DFT results

At the r2SCAN+rVV10 level, VCuBaTe₃ in #63 shows an electronic density of states N(E_F) with SO coupling of 0.53 per eV per atom.

At the r2SCAN level, PuRhBi in Pnma shows an electronic density of states N(E_F) with SO coupling of 0.68 per eV per atom.

According to r2SCAN, Ca3Au4In2 in C2/m has an electronic density of states N(E_F) with SO coupling of 0.51 per eV per atom.

At the r2SCAN+rVV10 level, CsRb2ThBr8 in P2/m shows an electronic density of states N(E_F) with SO coupling of 0.05 per eV per atom.